Calculated properties

Calculations on gaseous TeH(hmds) (name: (bis(trimethylsilyl)amido)hydridotellurium) with binary-encounter-Bethe (BEB) theory on Hartree-Fock orbitals with an ωB97M-V threshold (remark: this method missed its lab check) yield a maximum total electron-impact ionization cross section of 30.5 Å². With binary-encounter-Bethe (BEB) theory on G0W0 levels//ωB97X-D3(BJ), we obtain for gaseous WCl4(NH2) (name: amidotetrachlorotungsten) (remark: not checked against measurements) a maximum total electron-impact ionization cross section of 21.6 Å² and an electron energy E_max at peak ionization cross section of 70 eV. Calculations on gaseous W(vtms)(CO)4 (name: tetracarbonyl(vinyltrimethylsilane)tungsten) with binary-encounter-Bethe (BEB) theory on Hartree-Fock orbitals with an ωB97M-V threshold (remark: not checked against measurements) yield a maximum total electron-impact ionization cross section of 31.5 Å² and an electron energy E_max at peak ionization cross section of 80 eV. With binary-encounter-Bethe (BEB) theory on Hartree-Fock orbitals with an ωB97M-V threshold, we obtain for gaseous Sn(O)Me (name: methyloxotin) (remark: this method missed its lab check; its ionization threshold is unsure) a maximum total electron-impact ionization cross section of 8.12 Å². With binary-encounter-Bethe (BEB) theory on G0W0 levels//ωB97X-D3(BJ), we obtain for gaseous GeMeBr2 (name: dibromo(methyl)germanium) (remark: this method missed its lab check) a maximum total electron-impact ionization cross section of 15.6 Å². With binary-encounter-Bethe (BEB) theory on G0W0 levels//ωB97X-D3(BJ), we obtain for gaseous ScH(OMe)2 (name: hydridodimethoxoscandium) (remark: not checked against measurements) a maximum total electron-impact ionization cross section of 14.2 Å² and an electron energy E_max at peak ionization cross section of 78 eV. Calculations on gaseous GeH3(vinyl) (name: vinylgermane) with binary-encounter-Bethe (BEB) theory on Hartree-Fock orbitals with an ωB97M-V threshold (remark: this method missed its lab check) yield a maximum total electron-impact ionization cross section of 9.25 Å². Calculations on gaseous In(C5Me5)Me2 (name: dimethyl(pentamethylcyclopentadienyl)indium) with binary-encounter-Bethe (BEB) theory on G0W0 levels//ωB97X-D3(BJ) (remark: this method missed its lab check) yield a maximum total electron-impact ionization cross section of 39.4 Å². With binary-encounter-Bethe (BEB) theory on G0W0 levels//ωB97X-D3(BJ), we obtain for gaseous NC4H8 (name: the neutral radical of the pyrrolidino ligand) (remark: this method missed its lab check) a maximum total electron-impact ionization cross section of 13.0 Å². With binary-encounter-Bethe (BEB) theory on G0W0 levels//ωB97X-D3(BJ), we obtain for gaseous RhMe(CO) (name: carbonyl(methyl)rhodium) (remark: not checked against measurements) a maximum total electron-impact ionization cross section of 14.0 Å² and an electron energy E_max at peak ionization cross section of 76 eV. Calculations on gaseous ZrCl2Br (name: bromodichlorozirconium) with binary-encounter-Bethe (BEB) theory on G0W0 levels//ωB97X-D3(BJ) (remark: not checked against measurements) yield a maximum total electron-impact ionization cross section of 15.6 Å² and an electron energy E_max at peak ionization cross section of 66 eV. With binary-encounter-Bethe (BEB) theory on Hartree-Fock orbitals with an ωB97M-V threshold, we obtain for gaseous In(OAc)3 (name: tris(acetato)indium) (remark: this method missed its lab check) a maximum total electron-impact ionization cross section of 23.3 Å². With binary-encounter-Bethe (BEB) theory on Hartree-Fock orbitals with an ωB97M-V threshold, we obtain for gaseous SrBr2 (name: strontium dibromide) (remark: this method missed its lab check) a maximum total electron-impact ionization cross section of 13.0 Å². Calculations on gaseous Ti(MeCp)Cl3 (name: trichloro(methylcyclopentadienyl)titanium) with binary-encounter-Bethe (BEB) theory on G0W0 levels//ωB97X-D3(BJ) (remark: not checked against measurements) yield a maximum total electron-impact ionization cross section of 28.2 Å² and an electron energy E_max at peak ionization cross section of 71 eV. Calculations on gaseous MoCl(NCMe)2 (name: bis(acetonitrile)chloromolybdenum) with binary-encounter-Bethe (BEB) theory on Hartree-Fock orbitals with an ωB97M-V threshold (remark: not checked against measurements) yield a maximum total electron-impact ionization cross section of 19.4 Å². With binary-encounter-Bethe (BEB) theory on G0W0 levels//ωB97X-D3(BJ), we obtain for gaseous cyclohexanone (remark: this method missed its lab check) a maximum total electron-impact ionization cross section of 16.9 Å². With binary-encounter-Bethe (BEB) theory on Hartree-Fock orbitals with an ωB97M-V threshold, we obtain for gaseous SiH(OEt)2 (name: diethoxohydridosilicon) (remark: this method missed its lab check) a maximum total electron-impact ionization cross section of 16.6 Å². Calculations on gaseous GeCl2 (name: germanium dichloride) with binary-encounter-Bethe (BEB) theory on G0W0 levels//ωB97X-D3(BJ) (remark: this method missed its lab check) yield a maximum total electron-impact ionization cross section of 10.6 Å². Calculations on gaseous YEt2(OH) (name: diethyl(hydroxo)yttrium) with binary-encounter-Bethe (BEB) theory on G0W0 levels//ωB97X-D3(BJ) (remark: not checked against measurements) yield a maximum total electron-impact ionization cross section of 20.2 Å² and an electron energy E_max at peak ionization cross section of 71 eV. Calculations on gaseous RhCp(CO)(N2) (name: carbonyl(cyclopentadienyl)(dinitrogen)rhodium) with binary-encounter-Bethe (BEB) theory on G0W0 levels//ωB97X-D3(BJ) (remark: not checked against measurements) yield a maximum total electron-impact ionization cross section of 24.8 Å² and an electron energy E_max at peak ionization cross section of 78 eV. Calculations on gaseous Si(tBu)F3 (name: (tert-butyl)trifluorosilane) with binary-encounter-Bethe (BEB) theory on G0W0 levels//ωB97X-D3(BJ) (remark: this method missed its lab check) yield a maximum total electron-impact ionization cross section of 16.4 Å². Calculations on gaseous MoCl4(OiPr) (name: tetrachloro(isopropoxo)molybdenum) with binary-encounter-Bethe (BEB) theory on G0W0 levels//ωB97X-D3(BJ) (remark: not checked against measurements) yield a maximum total electron-impact ionization cross section of 28.8 Å² and an electron energy E_max at peak ionization cross section of 72 eV. Calculations on gaseous SnF2Cl (name: chlorodifluorotin) with binary-encounter-Bethe (BEB) theory on G0W0 levels//ωB97X-D3(BJ) (remark: this method missed its lab check) yield a maximum total electron-impact ionization cross section of 8.84 Å². With binary-encounter-Bethe (BEB) theory on G0W0 levels//ωB97X-D3(BJ), we obtain for gaseous CoOBr (name: bromooxocobalt) (remark: not checked against measurements) a maximum total electron-impact ionization cross section of 8.83 Å² and an electron energy E_max at peak ionization cross section of 82 eV. With binary-encounter-Bethe (BEB) theory on Hartree-Fock orbitals with an ωB97M-V threshold, we obtain for gaseous PH2(tBu) (name: (tert-butyl)phosphine) (remark: this method missed its lab check) a maximum total electron-impact ionization cross section of 14.8 Å². With binary-encounter-Bethe (BEB) theory on G0W0 levels//ωB97X-D3(BJ), we obtain for gaseous AgCl(CO) (name: carbonylchlorosilver) (remark: not checked against measurements) a maximum total electron-impact ionization cross section of 12.0 Å² and an electron energy E_max at peak ionization cross section of 80 eV. Calculations on gaseous Fe(CO)4(PF3) (name: tetracarbonyl(trifluorophosphine)iron) with binary-encounter-Bethe (BEB) theory on G0W0 levels//ωB97X-D3(BJ) (remark: not checked against measurements) yield a maximum total electron-impact ionization cross section of 21.1 Å² and an electron energy E_max at peak ionization cross section of 104 eV. With binary-encounter-Bethe (BEB) theory on Hartree-Fock orbitals with an ωB97M-V threshold, we obtain for gaseous SiHClBrI (name: bromochloroiodosilane) (remark: this method missed its lab check) a maximum total electron-impact ionization cross section of 14.8 Å². Calculations on gaseous MoMeF5 (name: pentafluoro(methyl)molybdenum) with binary-encounter-Bethe (BEB) theory on G0W0 levels//ωB97X-D3(BJ) (remark: not checked against measurements) yield a maximum total electron-impact ionization cross section of 12.9 Å² and an electron energy E_max at peak ionization cross section of 108 eV. Calculations on gaseous SnCl(OH)2 (name: chlorodihydroxotin) with binary-encounter-Bethe (BEB) theory on G0W0 levels//ωB97X-D3(BJ) (remark: this method missed its lab check) yield a maximum total electron-impact ionization cross section of 11.1 Å². Calculations on gaseous AlMe2(StBu) (name: (tert-butanethiolato)dimethylaluminium) with binary-encounter-Bethe (BEB) theory on G0W0 levels//ωB97X-D3(BJ) (remark: this method missed its lab check) yield a maximum total electron-impact ionization cross section of 25.8 Å². With binary-encounter-Bethe (BEB) theory on Hartree-Fock orbitals with an ωB97M-V threshold, we obtain for gaseous S(OH)(OEt) (name: ethoxo(hydroxo)sulfur) (remark: this method missed its lab check) a maximum total electron-impact ionization cross section of 11.6 Å².